{"compound": "clean Si(001) 2×1", "system": "reaction SiHCl(g) → SiHCl* (addition to dangling bonds; the Si atom bridges the two sites) at the two atoms of one dimer (bare Ge and bare Ge), 2.36 nm² cell", "method": "r2SCAN+rVV10", "newly formed Si-Ge bond length in the product (shorter of two) [Å]": 2.34, "d(Si–Ge) in the product (longer of the two new bonds) [Å]": 2.35}